Ag₂ZnGeSeS₃ in Cm
functional: TASK
theoretical band gap: 1.41 eV

Ca₃ZnAl₃In₂ in P6̄2m
functional: HSE06
theoretical band gap: 0.00 eV

Ga₂Al₂N₃Sb in C2
functional: r2SCAN
theoretical band gap: 0.00 eV

Sc2AsPSe8 in P1, on the lattice of Au2AsPSe8
functional: MVS
theoretical band gap: 0.47 eV